IrCo2Pt (space group P4/nmm), (100) surface, 7.4 Å film
functional: MACE-MPA-0 (machine-learned potential)
surface energy σ: 2.3 J m⁻²

Sr<sub>2</sub>Bi<sub>2</sub>O<sub>2</sub>Se<sub>3</sub> (space group C2/m), (0 1 0) surface plane, 4.1 Å film
functional: DFT (PBEsol)
surface energy σ: 0.4 J m⁻²

Hf<sub>6</sub>Si<sub>2</sub>P (space group P-62m), (10-10) surface plane, 6.2 Å film
functional: hybrid DFT (HSE06)
remark: doubtful: it includes the strain energy of another functional's geometry
surface energy σ: 2.4 J m⁻²

YbMgSn (space group P-62m), (10-10) surface plane, 19.5 Å film
functional: DFT (PBEsol)
surface energy σ: 1.1 J m⁻²

WCo (space group P63/mmc), (10-10) surface, 8.3 Å film
functional: DFT (r2SCAN)
surface energy σ: 3.4 J m⁻²

Rh<sub>2</sub>Cu<sub>5</sub> (space group C2/c), (0 0 1) surface plane, 10.0 Å film
functional: DFT (LDA)
remark: doubtful: it includes the strain energy of another functional's geometry
surface energy σ: 2.8 J m⁻²

La<sub>3</sub>Cu<sub>2</sub> (space group I4/mmm), (1 0 1) surface plane, 3.6 Å film
functional: DFT (r2SCAN)
surface energy σ: 1.0 J m⁻²

Cu<sub>2</sub>SnBi (space group P-3m1), (10-10) surface plane, 7.3 Å film
functional: SOGGA
remark: doubtful: it includes the strain energy of another functional's geometry
surface energy σ: 0.8 J m⁻²